Computed values

Task: estimate the B3LYP-D4/C-PCM result for the first intermediate in the aqueous cleavage of the Zr-O bond of ZrF3-OSi(OH)3 (a cluster model of a silicate of Zr) by F⁻ (3 further explicit waters, etchant at 1 mol/L, a path on which the metal first binds the new group; at this point: with the bond whole and a new group other than water on the metal).
Answer: Zr–O_LG distance (LG: leaving group) 2.028 Å

Task: estimate the B3LYP-D4/C-PCM result for the third transition state in the aqueous cleavage of the Zr-O bond of Zr(OH)3-OZr(OH)3 (a cluster model of ZrO2) by HF (6 further explicit waters, etchant at 1 mol/L, a path on which the metal first binds the new group; at this point: 2 H transfers).
Answer: Zr–O_LG distance (LG: leaving group) 2.297 Å and magnitude of the unstable-mode frequency 694 1/cm

Q: What does B3LYP-D4/C-PCM give for the first transition state in the aqueous cleavage of the Zr-O bond of Zr(OH)3-OZr(OH)3 (a cluster model of ZrO2) by acetic acid (3 further explicit waters, etchant at 1 mol/L, a path on which the metal first binds the new group; at this point: Zr-O forms and H transfer)?
A: The Zr–O_LG distance (LG: leaving group) is 2.181 Å, the magnitude of the unstable-mode frequency is 34 1/cm, the zirconium–oxygen separation along the forming bond is 3.406 Å and the attack angle relative to the bond to the leaving group is 69 °.